{"compound": "H-terminated Si(110) (one H per top Si atom) with 0.8 H per nm² replaced by Br", "system": "lateral cell area of 1.25 nm²", "method": "r2SCAN+rVV10", "remark": "this method missed its lab check on level shifts", "vacuum-referenced VBM of the slab's upper half [eV]": -5.00, "LUMO level of the upper half of the slab relative to vacuum [eV]": -3.76}
{"compound": "a rearranged form of bare monoclinic HfO2(001), after adsorbing 0.9 HCl per nm²", "system": "1.05 nm² cell", "method": "r2SCAN+rVV10", "vacuum-referenced VBM of the slab's upper half [eV]": -7.79, "LUMO level of the upper half of the slab relative to vacuum [eV]": -2.87}
{"compound": "AlN(0001) with a mixed termination of 75% Al–NH2 and 25% Al–NH3, after Br replaces 9.0 × 10¹⁴ NH2 per cm²", "system": "lateral cell area of 1.00 nm²", "method": "HSE06//r2SCAN+rVV10", "remark": "a rebuilt layer, which a real surface needn't reach; the polar slab has an unscreened field", "vacuum-referenced VBM of the slab's upper half [eV]": -8.02, "LUMO level of the upper half of the slab relative to vacuum [eV]": -3.11}
{"compound": "4H-SiC(0001), with one H on each top Si atom, after replacing 12.2 H per nm² by F", "system": "lateral cell area of 0.98 nm²", "method": "HSE06//r2SCAN+rVV10", "remark": "a rebuilt layer, which a real surface needn't reach; on the hexagonally stacked one of this polytype's two terraces; r2SCAN+rVV10 missed its lab check on level shifts", "vacuum-referenced VBM of the slab's upper half [eV]": -9.31, "LUMO level of the upper half of the slab relative to vacuum [eV]": -5.89}
{"compound": "initially clean MgO(100) with 11.4 adsorbed HF molecules per nm²", "system": "lateral cell area of 1.41 nm²", "method": "r2SCAN+rVV10", "remark": "a rebuilt layer, which a real surface needn't reach", "vacuum-referenced VBM of the slab's upper half [eV]": -6.00, "LUMO level of the upper half of the slab relative to vacuum [eV]": -1.03}
{"compound": "hydroxylated (010) face of beta-Ga2O3, originally bearing 5.8 terminal and 5.8 bridging OH per square nanometer, of which 0.7 per square nanometer are replaced by chlorine", "system": "lateral cell area of 1.37 nm²", "method": "HSE06//r2SCAN+rVV10", "vacuum-referenced VBM of the slab's upper half [eV]": -8.10, "LUMO level of the upper half of the slab relative to vacuum [eV]": -3.40}
{"compound": "initially bare amorphous Al2O3, after adsorbing 14.4 HF per nm²", "system": "1.11 nm² cell", "method": "HSE06//r2SCAN+rVV10", "remark": "a rebuilt layer, which a real surface needn't reach; one patch of a glass that a learned potential made; the slab may be too thin", "vacuum-referenced VBM of the slab's upper half [eV]": -8.25, "LUMO level of the upper half of the slab relative to vacuum [eV]": -1.77}
{"compound": "initially clean InP(110) after adsorption of 4.1 F atoms per nm²", "system": "lateral cell area of 1.47 nm²", "method": "HSE06//r2SCAN+rVV10", "remark": "a rebuilt layer, which a real surface needn't reach; r2SCAN+rVV10 missed its lab check on level shifts", "vacuum-referenced VBM of the slab's upper half [eV]": -5.72, "LUMO level of the upper half of the slab relative to vacuum [eV]": -3.84}
{"compound": "a rearranged form of amorphous Si3N4 with NH2 and NH, after adsorbing 1.7 HCl per nm²", "system": "1.16 nm² cell", "method": "HSE06//r2SCAN+rVV10", "remark": "a rebuilt layer, which a real surface needn't reach; one patch of a glass that a learned potential made", "vacuum-referenced VBM of the slab's upper half [eV]": -6.30, "LUMO level of the upper half of the slab relative to vacuum [eV]": -1.06}
{"compound": "rearranged F-containing amorphous SiO2 after adsorption of 5.5 HF/nm²", "system": "lateral cell area of 1.45 nm²", "method": "r2SCAN+rVV10", "remark": "a rebuilt layer, which a real surface needn't reach; one patch of a glass that a learned potential made", "vacuum-referenced VBM of the slab's upper half [eV]": -8.51, "LUMO level of the upper half of the slab relative to vacuum [eV]": -2.33}
{"compound": "initially clean Ge(100)-p(2×2) with buckled dimers after adsorption of 6.3 Br atoms per nm²", "system": "lateral cell area of 1.28 nm²", "method": "HSE06//r2SCAN+rVV10", "remark": "r2SCAN+rVV10 missed its lab check on level shifts", "vacuum-referenced VBM of the slab's upper half [eV]": -6.28, "LUMO level of the upper half of the slab relative to vacuum [eV]": -4.58}
{"compound": "clean (101) surface of anatase TiO2 with 3.4 O nm⁻² exchanged for Br at a ratio of 2 Br per O", "system": "lateral cell area of 1.16 nm²", "method": "HSE06//r2SCAN+rVV10", "vacuum-referenced VBM of the slab's upper half [eV]": -7.98, "LUMO level of the upper half of the slab relative to vacuum [eV]": -5.71}
{"compound": "initially bare amorphous InGaZnO4, after adsorbing 6.0 HBr per nm²", "system": "1.16 nm² cell", "method": "r2SCAN+rVV10", "remark": "a rebuilt layer, which a real surface needn't reach; one patch of a glass that a learned potential made", "vacuum-referenced VBM of the slab's upper half [eV]": -7.17, "LUMO level of the upper half of the slab relative to vacuum [eV]": -5.93}
{"compound": "initially bare bixbyite In2O3(111) surface after replacement of 6.8 O/nm² with Br (2 Br per O replaced)", "system": "lateral cell area of 1.78 nm²", "method": "HSE06//r2SCAN+rVV10", "remark": "a rebuilt layer, which a real surface needn't reach", "vacuum-referenced VBM of the slab's upper half [eV]": -7.81, "LUMO level of the upper half of the slab relative to vacuum [eV]": -4.83}
{"compound": "restructured fluorinated (-111)-oriented monoclinic ZrO2 surface with F, after exchanging 1.5 × 10¹⁴ O atoms/cm² for 2 F apiece", "system": "lateral cell area of 1.33 nm²", "method": "r2SCAN+rVV10", "remark": "a rebuilt layer, which a real surface needn't reach", "vacuum-referenced VBM of the slab's upper half [eV]": -8.96, "LUMO level of the upper half of the slab relative to vacuum [eV]": -4.14}
{"compound": "Si0.5Ge0.5(100), with OH on each dimer's Si and H on its Ge, on alternate sides of the row, after replacing 2.4 OH per nm² by Cl", "system": "lateral cell area of 1.23 nm²", "method": "r2SCAN+rVV10", "remark": "one random arrangement of the alloy; this method missed its lab check on level shifts", "vacuum-referenced VBM of the slab's upper half [eV]": -5.39, "LUMO level of the upper half of the slab relative to vacuum [eV]": -4.02}